intermetallic KTh4Ni4 in Pmmn, #59, spin-restricted by r2SCAN+rVV10 => volume 25.2 Å³/atom
CaLaPdGa in Amm2 by r²SCAN => volume 25.9 Å³/atom
B1 O3 Tl1 in Cmcm, #63 by r2SCAN+rVV10 => volume 11.9 Å³/atom
La4NiN (lanthanum nickel nitride) in Cmcm, #63 by r²SCAN => volume 27.0 Å³/atom
Rh2TlP2 (rhodium thallium phosphide) in I4/mmm, #139 by r2SCAN+rVV10 => volume 19.5 Å³/atom
SmNiSb2 (samarium nickel antimonide) in P4/nmm, #129 by r²SCAN => volume 23.0 Å³/atom
intermetallic Mn4Al5Sn in P4/nmm, #129 by r²SCAN => volume 15.8 Å³/atom
CsLaRh4As4 (cesium lanthanum rhodium arsenide) in P4/mmm, #123 by GGA-PBEsol => volume 20.9 Å³/atom
Hg3CdTe4 (mercury cadmium telluride) in P-43m, #215 by GGA-PBE => volume 36.6 Å³/atom
Pb5Mg2O12 (lead magnesium oxide) in C2/m, #12 by r2SCAN+rVV10 => volume 14.1 Å³/atom
Cl1 Cs2 I1 in R-3m, #166 by r2SCAN+rVV10 => volume 40.9 Å³/atom
K2NaBiBr6 (potassium sodium bismuth bromide) in P2_1/c, #14 by r²SCAN => volume 33.8 Å³/atom